Simulation summary

Formula; Case; Functional; Remark; Result
reaction TaCp(CO)2* → TaCp(CO)* + CO* on N-terminated ε-TaN(10-11); -; RPBE//rev-vdW-DF2; "this method puts whole depositions too far uphill; a pose with a barely broken bond is lower"; ΔE of reaction with adsorbates at infinite separation -0.33 eV
H transfer from adsorbed SiHCl2 to the Mo/Si-terminated tetragonal MoSi2(110) surface to give SiCl2* and H*; -; rev-vdW-DF2; not checked against measurements; ΔE of reaction with adsorbates at infinite separation 0.10 eV
decomposition of surface-bound SiH2Cl2 to surface-bound SiH2Cl and Cl on Si-terminated NiSi2(111) bearing an Cl precoverage of 8.7 per nm²; slab cell with a surface area of 1.15 nm²; r2SCAN+rVV10//rev-vdW-DF2; "not checked against measurements; the surface itself rearranges; the layer rearranges into a higher form than its reference, and a lower one may exist"; ΔE of reaction with adsorbates at infinite separation 1.83 eV
amorphous phase of Ta2O5; reaction Ta-O + HCl → Ta-Cl + H-O of one molecule with one Ta-O bond, one typical bond, r = 1.93 Å, θ(Ta–O–Ta) = 135°, nearest neighbors of attacked Ta: 5 O, of leaving O: 2 Ta; r2SCAN on r2SCAN+rVV10 geometries; "the same calculation in r2SCAN+rVV10 missed its lab check on reaction energies; a learned potential made the glass; other bonds change too; the search is unsure in glasses with a metal; the molecule falls apart with no barrier; the attacked bond doesn't fully break"; energy of the product minus that of the free molecule plus the empty glass 1.59 eV
reaction of adsorbed CH3OH with adsorbed F to give adsorbed CH3O and adsorbed HF on Rh(111) pre-covered with 9.9 F atoms per nm²; slab cell with a surface area of 1.01 nm²; r2SCAN+rVV10//rev-vdW-DF2; "not checked against measurements; an adsorbed state may be short-lived; the slab's lower magnetic state isn't used"; ΔE of reaction with adsorbates at infinite separation -0.52 eV
CH3CH2CH3(ads) → CH3CH2CH2(ads) + H(ads) on Al-terminated D023-ZrAl3(110); -; RPBE//rev-vdW-DF2; not checked against measurements; ΔE of reaction with adsorbates at infinite separation 0.41 eV
reaction HfCpCl3* + SiCl3* → HfCpCl2* + SiCl4* on Si-terminated HfSi(210) (axes b < c < a); -; optB88-vdW//rev-vdW-DF2; this method puts whole depositions too far uphill; ΔE of reaction with adsorbates at infinite separation 1.92 eV
the reaction CH3NCH2* → CH2NCH2* + H* on Pt(111); -; RPBE//rev-vdW-DF2; not checked against measurements; ΔE of reaction with adsorbates at infinite separation 0.12 eV
OH-covered SiO2 (101) surface (α-cristobalite model) with 4.9 (Si-O)3Si-OH groups per nm²; "etch step (*O)SiF3 + HF(g) + NH3(g) → *OH + NH3(g) + SiF4(g) (HF breaking the last Si-O back bond, with NH3 as the proton's relay; once the site has reacted with 2 HF), 1.63 nm² slab cell"; ωB97M-V//r2SCAN+rVV10; not checked against measurements; "net reaction energy including product desorption, relative to the separated reactants -0.10 eV; energy of the adsorbed products relative to the separated reactants, before desorption -0.94 eV; energy change on desorption of both gaseous products 0.84 eV"
Al(C2H5)3Cl* dissociating to Al(C2H5)3* + Cl* on Al/Cu-terminated η2-CuAl(001) (b < c < a); -; rev-vdW-DF2; this method puts whole depositions too far uphill; ΔE of reaction with adsorbates at infinite separation -0.18 eV
Si(100)-(2×1), with one NH2 and one H on each dimer, and every NH2 on the same side of the row; etch step (*Si)2(*SiH)Si(NH2) + HBr(g) → (*Si)(*SiH)SiBr(NH2) + *SiH (HBr breaking the Si-Si back bond), 1.18 nm² cell; r2SCAN+rVV10; not checked against measurements; net energy change from non-interacting reactants to product at the preferred site among those tested -0.42 eV
CH3C(CH3)NCH* → CH3C(CH2)NCH* + H* on the Ni/Si-terminated NiSi(010) surface (lattice parameters b < a < c); -; optB88-vdW//rev-vdW-DF2; not checked against measurements; ΔE of reaction with adsorbates at infinite separation -0.23 eV
H*-assisted removal of one ligand from Ir(acac)2* as Hacac* to leave Ir(acac)* on Ir(100); Hacac: acetylacetone (enol), acac: acetylacetonate; RPBE//rev-vdW-DF2; this method puts whole depositions too far uphill; ΔE of reaction with adsorbates at infinite separation -0.18 eV
m-ZrO2(-111), clean surface; "etch step *OH + *OH → *O + H2O(g) (H2O forming from OH and a neighbouring OH; once the site has reacted with 2 HF), 1.33 nm² slab cell"; r2SCAN+rVV10; "not checked against measurements; other bonds change too; the initial surface may have a lower form"; reaction energy with products at infinite separation, best site found 1.35 eV
the reaction CH3CH* → CH3* + CH* on Sc/Si-terminated ScSi(010) (axes c < a < b); -; rev-vdW-DF2; not checked against measurements; ΔE of reaction with adsorbates at infinite separation -0.44 eV
clean Cu2O(111); etch step Br2(g) → 2 Br (each on 1 Cu), with the surface's Cu-Cu formed, and Cu-Cu and Cu-Cu parted (Br2 breaking its Br-Br bond), A_cell = 1.24 nm²; HSE06-D3(BJ)//r2SCAN+rVV10; "not checked against measurements; its electronic state is in doubt; the surface is metastable, as it has a lower form"; E_rxn (product minus isolated reactants) -3.30 eV